First-principles data

formula, case, functional, remark, result
"GaN (wurtzite), Sc content 33.3% of all cation sites, Sc in alternate (0001) layers only", "single-domain configuration, supercell of Ga32Sc16N48, σij = 0 for all components", hybrid DFT (HSE06), the same calculation in r2SCAN+rVV10 missed its lab check, "piezoelectric charge constant d33 7.5 pm/V; piezoelectric charge constant d31 -3.1 pm/V; piezoelectric charge constant d15 -4.0 pm/V; effective thin-film piezoelectric constant d33,f, clamped in plane, along c 4.79 pm/V"
polar o-HfO2 with 18.8% of the cations replaced by Sc and 4.69% of the O sites left vacant as compensation, "zero stress, single Hf26Sc6O61 SQS, single domain, axis 1 ∥ long axis, axis 3 ∥ P (fluorite reference)", r2SCAN+rVV10, not checked against measurements; the polar phase is strongly distorted; a more distorted form of the stress-free polar phase is lower; functionals disagree widely, "piezoelectric charge constant d33 1.8 pm/V; effective thin-film piezoelectric constant d33,f, clamped in plane, along c 1.85 pm/V"
Te-doped polar orthorhombic ZrO2 (Pca2₁) with Te on 3.12% of cation sites, "zero stress, single Zr31TeO64 SQS, single domain, axis 1 ∥ long axis, axis 3 ∥ P (fluorite reference)", r2SCAN+rVV10, not checked against measurements, "piezoelectric charge constant d33 -2.1 pm/V; piezoelectric charge constant d31 -2.7 pm/V; piezoelectric charge constant d32 -2.8 pm/V; piezoelectric charge constant d15 -2.8 pm/V; piezoelectric charge constant d24 8.3 pm/V; effective thin-film piezoelectric constant d33,f, clamped in plane, along c -3.90 pm/V"
wurtzite Ga0.75Sc0.25N with In on 16.7% of the cation sites, "stress-free, one quasi-random Ga28Sc12In8N48 cell, single domain", hybrid DFT (HSE06), the same calculation in r2SCAN+rVV10 missed its lab check, "piezoelectric charge constant d33 8.9 pm/V; piezoelectric charge constant d31 -3.7 pm/V; piezoelectric charge constant d15 -3.6 pm/V; effective thin-film piezoelectric constant d33,f, clamped in plane, along c 5.57 pm/V"
wurtzite Al0.67Sc0.33N with Zn on 8.33% of the cation sites and Hf on 8.33% of the cation sites, "stress-free, one quasi-random Al24Sc16Hf4Zn4N48 cell, single domain", DFT (PBEsol), "the same calculation in r2SCAN+rVV10 missed its lab check; uncertain, as one strain is very soft; functionals disagree widely", piezoelectric charge constant d33 93.7 pm/V
"Al0.67Sc0.33N (wurtzite), Si content 6.25% of cation sites, compensating cation vacancies 2.08% of cation sites", "cell and ions relaxed to zero stress, one Al28Sc16Si3N48 SQS cell, single ferroelectric domain", DFT (PBEsol), the same calculation in r2SCAN+rVV10 missed its lab check, "piezoelectric charge constant d33 26.2 pm/V; piezoelectric charge constant d31 -9.0 pm/V; piezoelectric charge constant d15 -3.6 pm/V; effective thin-film piezoelectric constant d33,f, clamped in plane, along c 14.03 pm/V"
polar o-ZrO2 with 6.25% of the cations replaced by Ga and 1.56% of the O sites left vacant as compensation, "zero stress, single Zr30Ga2O63 SQS, single domain, axis 1 ∥ long axis, axis 3 ∥ P (fluorite reference)", DFT (LDA), not checked against measurements, "piezoelectric charge constant d33 -2.7 pm/V; piezoelectric charge constant d31 1.3 pm/V; piezoelectric charge constant d32 -4.2 pm/V; piezoelectric charge constant d15 -1.3 pm/V; piezoelectric charge constant d24 16.3 pm/V; effective thin-film piezoelectric constant d33,f, clamped in plane, along c -3.79 pm/V"
wurtzite Al0.67Sc0.33N with 4.17% Ca on the cation sublattice and 4.17% O on the anion sublattice, "cell and ions relaxed to zero stress, one Al30Sc16Ca2N46O2 SQS cell, single ferroelectric domain", r2SCAN+rVV10, this method missed its lab check, "piezoelectric charge constant d33 31.7 pm/V; piezoelectric charge constant d31 -11.0 pm/V; piezoelectric charge constant d15 -2.3 pm/V; effective thin-film piezoelectric constant d33,f, clamped in plane, along c 15.84 pm/V"
"HfO2 (polar orthorhombic, No. 29) doped with Lu and Ta on 12.5% and 12.5% of the cation sites respectively", "zero stress, single Hf24Lu4Ta4O64 SQS, single domain, axis 1 ∥ long axis, axis 3 ∥ P (fluorite reference)", DFT (LDA), not checked against measurements, "piezoelectric charge constant d33 -2.6 pm/V; piezoelectric charge constant d31 -1.8 pm/V; piezoelectric charge constant d32 -1.7 pm/V; piezoelectric charge constant d15 -1.8 pm/V; piezoelectric charge constant d24 8.0 pm/V; effective thin-film piezoelectric constant d33,f, clamped in plane, along c -3.81 pm/V"
polar orthorhombic (Pca21) ZrO2 with Cd on 3.12% of the cation sites and compensating vacancies on 1.56% of the O sites, "stress-free, one quasi-random Zr31CdO63 cell, single domain, axis 1 the long one and 3 along the polarization as counted from fluorite", hybrid DFT (HSE06), not checked against measurements, "piezoelectric charge constant d33 -1.1 pm/V; piezoelectric charge constant d31 -3.7 pm/V; piezoelectric charge constant d32 -2.8 pm/V; piezoelectric charge constant d15 -3.6 pm/V; piezoelectric charge constant d24 7.3 pm/V; effective thin-film piezoelectric constant d33,f, clamped in plane, along c -3.05 pm/V"
polar orthorhombic (Pca21) Hf0.5Zr0.5O2 with Cd on 6.25% of the cation sites and compensating vacancies on 3.12% of the O sites, "stress-free, one quasi-random Hf15Zr15Cd2O62 cell, single domain, axis 1 the long one and 3 along the polarization as counted from fluorite", hybrid DFT (HSE06), not checked against measurements, "piezoelectric charge constant d33 -0.8 pm/V; piezoelectric charge constant d31 -2.8 pm/V; piezoelectric charge constant d32 -2.5 pm/V; piezoelectric charge constant d15 -2.6 pm/V; piezoelectric charge constant d24 6.0 pm/V; effective thin-film piezoelectric constant d33,f, clamped in plane, along c -2.48 pm/V"
polar o-ZrO2 with 6.25% of the cations replaced by Zn and 3.12% of the O sites left vacant as compensation, "zero stress, single Zr30Zn2O62 SQS, single domain, axis 1 ∥ long axis, axis 3 ∥ P (fluorite reference)", DFT (PBEsol), not checked against measurements, "piezoelectric charge constant d33 -1.5 pm/V; piezoelectric charge constant d31 -0.8 pm/V; piezoelectric charge constant d32 -3.1 pm/V; piezoelectric charge constant d15 -0.3 pm/V; piezoelectric charge constant d24 13.7 pm/V; effective thin-film piezoelectric constant d33,f, clamped in plane, along c -2.80 pm/V"
"wurtzite AlN with La on 16.7% of the cation sites, with the dopants filling adjacent basal planes in turn", "stress-free, Al40La8N48 cell, single domain", DFT (PBEsol), "the same calculation in r2SCAN+rVV10 missed its lab check; uncertain, as one strain is very soft", piezoelectric charge constant d33 8.5 pm/V; piezoelectric charge constant d31 -3.6 pm/V; piezoelectric charge constant d15 -36.8 pm/V
Sn-doped polar orthorhombic ZrO2 (Pca2₁) with Sn on 12.5% of cation sites, "zero stress, single Zr28Sn4O64 SQS, single domain, axis 1 ∥ long axis, axis 3 ∥ P (fluorite reference)", DFT (r2SCAN), not checked against measurements, "piezoelectric charge constant d33 -4.7 pm/V; piezoelectric charge constant d31 -15.5 pm/V; piezoelectric charge constant d32 -2.2 pm/V; piezoelectric charge constant d15 -8.2 pm/V; piezoelectric charge constant d24 6.1 pm/V; effective thin-film piezoelectric constant d33,f, clamped in plane, along c -7.09 pm/V"
"calcium- and tantalum-codoped wurtzite GaN, with 25% and 12.5% of cation sites occupied, respectively", "cell and ions relaxed to zero stress, one Ga30Ca12Ta6N48 SQS cell, single ferroelectric domain", DFT (PBEsol), the same calculation in r2SCAN+rVV10 missed its lab check; functionals disagree widely, "piezoelectric charge constant d33 7.4 pm/V; effective thin-film piezoelectric constant d33,f, clamped in plane, along c 2.76 pm/V"
polar orthorhombic (Pca21) ZrO2 with Ba on 3.12% of the cation sites and Nb on 6.25% of the cation sites, "stress-free, one quasi-random Zr29Nb2BaO64 cell, single domain, axis 1 the long one and 3 along the polarization as counted from fluorite", r2SCAN+rVV10, not checked against measurements, "piezoelectric charge constant d33 -3.1 pm/V; piezoelectric charge constant d31 -4.3 pm/V; piezoelectric charge constant d32 -3.1 pm/V; piezoelectric charge constant d15 -2.9 pm/V; piezoelectric charge constant d24 10.7 pm/V; effective thin-film piezoelectric constant d33,f, clamped in plane, along c -5.42 pm/V"
wurtzite AlN with 4.17% Zn on the cation sublattice and 4.17% O on the anion sublattice, "cell and ions relaxed to zero stress, one Al46Zn2N46O2 SQS cell, single ferroelectric domain", DFT (PBEsol), the same calculation in r2SCAN+rVV10 missed its lab check, "piezoelectric charge constant d33 6.0 pm/V; piezoelectric charge constant d31 -2.5 pm/V; piezoelectric charge constant d15 -3.2 pm/V; effective thin-film piezoelectric constant d33,f, clamped in plane, along c 4.48 pm/V"
orthorhombic Pca2_1 HfO2 with Y and Sc on 3.12% and 3.12% of the cation sites and compensating V_O on 1.56% of the O sites, "zero stress, single Hf30YScO63 SQS, single domain, axis 1 ∥ long axis, axis 3 ∥ P (fluorite reference)", r2SCAN+rVV10, not checked against measurements, "piezoelectric charge constant d33 -2.0 pm/V; piezoelectric charge constant d31 -2.2 pm/V; piezoelectric charge constant d32 -1.7 pm/V; piezoelectric charge constant d15 -2.1 pm/V; piezoelectric charge constant d24 6.8 pm/V; effective thin-film piezoelectric constant d33,f, clamped in plane, along c -3.19 pm/V"
"Ge-doped o-ZrO2 (Pca2₁) at 6.25% of the cation sites, with the dopants layered in successive adjacent cation planes perpendicular to b", "fully relaxed Zr30Ge2O64 supercell, single-domain, x_1 along the long axis and x_3 along P, with P referenced to fluorite", DFT (PBEsol), not checked against measurements, "piezoelectric charge constant d33 -3.5 pm/V; piezoelectric charge constant d31 -3.1 pm/V; piezoelectric charge constant d32 -3.6 pm/V; piezoelectric charge constant d15 -6.4 pm/V; piezoelectric charge constant d24 13.3 pm/V; effective thin-film piezoelectric constant d33,f, clamped in plane, along c -5.49 pm/V"
"calcium- and vanadium-codoped wurtzite AlN, with 8.33% and 4.17% of cation sites occupied, respectively", "cell and ions relaxed to zero stress, one Al42Ca4V2N48 SQS cell, single ferroelectric domain", r2SCAN+rVV10, this method missed its lab check, "piezoelectric charge constant d33 7.4 pm/V; piezoelectric charge constant d31 -3.0 pm/V; piezoelectric charge constant d15 -3.0 pm/V; effective thin-film piezoelectric constant d33,f, clamped in plane, along c 5.14 pm/V"
polar o-HfO2 with 12.5% of the cations replaced by Tm and 3.12% of the O sites left vacant as compensation, "zero stress, single Hf28Tm4O62 SQS, single domain, axis 1 ∥ long axis, axis 3 ∥ P (fluorite reference)", hybrid DFT (HSE06), not checked against measurements, "piezoelectric charge constant d33 -0.6 pm/V; piezoelectric charge constant d31 0.4 pm/V; piezoelectric charge constant d32 -2.3 pm/V; piezoelectric charge constant d15 2.1 pm/V; piezoelectric charge constant d24 7.3 pm/V; effective thin-film piezoelectric constant d33,f, clamped in plane, along c -1.25 pm/V"
polar o-Hf0.5Zr0.5O2 co-doped with cation-site Y (6.25%) and anion-site F (3.12%), "zero stress, single Hf15Zr15Y2O62F2 SQS, single domain, axis 1 ∥ long axis, axis 3 ∥ P (fluorite reference)", hybrid DFT (HSE06), not checked against measurements, "piezoelectric charge constant d33 -1.6 pm/V; piezoelectric charge constant d31 -4.0 pm/V; piezoelectric charge constant d32 -2.0 pm/V; piezoelectric charge constant d15 -3.8 pm/V; piezoelectric charge constant d24 6.2 pm/V; effective thin-film piezoelectric constant d33,f, clamped in plane, along c -3.23 pm/V"
Sc-substituted wurtzite GaN (4.17% cation-site substitution), "cell and ions relaxed to zero stress, one Ga46Sc2N48 SQS cell, single ferroelectric domain", DFT (PBEsol), the same calculation in r2SCAN+rVV10 missed its lab check, "piezoelectric charge constant d33 3.2 pm/V; piezoelectric charge constant d31 -1.6 pm/V; piezoelectric charge constant d15 -3.3 pm/V; effective thin-film piezoelectric constant d33,f, clamped in plane, along c 2.31 pm/V"
wurtzite AlN with Be on 12.5% of the cation sites and Zr on 12.5% of the cation sites, "stress-free, one quasi-random Al36Be6Zr6N48 cell, single domain", DFT (r2SCAN), the same calculation in r2SCAN+rVV10 missed its lab check; linear only in small strains; functionals disagree widely, "piezoelectric charge constant d33 8.5 pm/V; effective thin-film piezoelectric constant d33,f, clamped in plane, along c 5.39 pm/V"
wurtzite Al0.75Sc0.25N with Ga on 8.33% of the cation sites, "stress-free, one quasi-random Al32Sc12Ga4N48 cell, single domain", r2SCAN+rVV10, this method missed its lab check, "piezoelectric charge constant d33 13.4 pm/V; piezoelectric charge constant d31 -5.1 pm/V; piezoelectric charge constant d15 -2.7 pm/V; effective thin-film piezoelectric constant d33,f, clamped in plane, along c 8.32 pm/V"
polar o-Hf0.5Zr0.5O2 with 3.12% of the cations replaced by Mn and 1.56% of the O sites left vacant as compensation, "zero stress, single Zr16Hf15MnO63 SQS, single domain, axis 1 ∥ long axis, axis 3 ∥ P (fluorite reference)", hybrid DFT (HSE06), not checked against measurements, "piezoelectric charge constant d33 -1.3 pm/V; piezoelectric charge constant d31 -3.7 pm/V; piezoelectric charge constant d32 -2.2 pm/V; piezoelectric charge constant d15 -3.5 pm/V; piezoelectric charge constant d24 6.5 pm/V; effective thin-film piezoelectric constant d33,f, clamped in plane, along c -2.93 pm/V"
wurtzite Zn0.67Mg0.33O with Li on 4.17% of the cation sites and compensating vacancies on 2.08% of the O sites, "stress-free, one quasi-random Zn30Mg16Li2O47 cell, single domain", DFT (LDA), the same calculation in r2SCAN+rVV10 missed its lab check, "piezoelectric charge constant d33 17.0 pm/V; piezoelectric charge constant d31 -7.7 pm/V; piezoelectric charge constant d15 -11.7 pm/V; effective thin-film piezoelectric constant d33,f, clamped in plane, along c 8.14 pm/V"
wurtzite Al0.75Sc0.25N with Ca on 2.08% of the cation sites and Hf on 2.08% of the cation sites, "stress-free, one quasi-random Al34Sc12HfCaN48 cell, single domain", DFT (LDA), the same calculation in r2SCAN+rVV10 missed its lab check, "piezoelectric charge constant d33 20.4 pm/V; piezoelectric charge constant d31 -7.6 pm/V; piezoelectric charge constant d15 -3.2 pm/V; effective thin-film piezoelectric constant d33,f, clamped in plane, along c 11.13 pm/V"
"zinc- and zirconium-codoped wurtzite GaN, with 4.17% and 4.17% of cation sites occupied, respectively", "cell and ions relaxed to zero stress, one Ga44Zn2Zr2N48 SQS cell, single ferroelectric domain", DFT (LDA), the same calculation in r2SCAN+rVV10 missed its lab check, "piezoelectric charge constant d33 3.5 pm/V; piezoelectric charge constant d31 -1.8 pm/V; piezoelectric charge constant d15 -3.6 pm/V; effective thin-film piezoelectric constant d33,f, clamped in plane, along c 2.52 pm/V"
ZnO in the B4 (wurtzite) structure, "stress-free, single domain", r2SCAN+rVV10, "may be wrong, to judge by measurements", "piezoelectric charge constant d33 12.7 pm/V; piezoelectric charge constant d31 -6.3 pm/V; piezoelectric charge constant d15 -14.5 pm/V; effective thin-film piezoelectric constant d33,f, clamped in plane, along c 5.95 pm/V"
polar o-ZrO2 with 12.5% of the cations replaced by In and 3.12% of the O sites left vacant as compensation, "zero stress, single Zr28In4O62 SQS, single domain, axis 1 ∥ long axis, axis 3 ∥ P (fluorite reference)", DFT (r2SCAN), not checked against measurements, "piezoelectric charge constant d33 -2.1 pm/V; piezoelectric charge constant d31 -4.4 pm/V; piezoelectric charge constant d32 -2.7 pm/V; piezoelectric charge constant d15 -3.8 pm/V; piezoelectric charge constant d24 9.0 pm/V; effective thin-film piezoelectric constant d33,f, clamped in plane, along c -4.10 pm/V"
Te-doped polar orthorhombic Hf0.5Zr0.5O2 (Pca2₁) with Te on 3.12% of cation sites, "zero stress, single Zr16Hf15TeO64 SQS, single domain, axis 1 ∥ long axis, axis 3 ∥ P (fluorite reference)", DFT (LDA), not checked against measurements, "piezoelectric charge constant d33 -2.6 pm/V; piezoelectric charge constant d31 -1.4 pm/V; piezoelectric charge constant d32 -2.2 pm/V; piezoelectric charge constant d15 -2.1 pm/V; piezoelectric charge constant d24 7.7 pm/V; effective thin-film piezoelectric constant d33,f, clamped in plane, along c -3.86 pm/V"